Computed values

[DFT-HSE06] 4H-silicon carbide, silicon vacancy adjacent to a fluorine-for-carbon substitution, 4H polytype, charge +1, spin 1, on the hexagonal site of Si and the quasi-cubic site of C, about Cs symmetry, nucleus: C with 4 Si at 1.88 to 1.90 Å, 2.98 Å from the atom with the most spin, mean of 4 alike: A(¹³C) principal value (smallest in magnitude) = 4.91 MHz, A(¹³C) principal value (second largest in magnitude) = 5.01 MHz, largest-magnitude principal value of the ¹³C hyperfine tensor = 9.76 MHz, part of the ¹³C hyperfine constant a_iso due to core-electron spin polarization = -1.52 MHz